Cd$_3$Zn$_2$S$_2$Se$_3$ (11-20) surface (R3m), d$_{slab}$ = 8.2 Å by optPBE-vdW (remark: doubtful: it includes the strain energy of another functional's geometry) -> γ$_{surf}$ 0.38 J/m2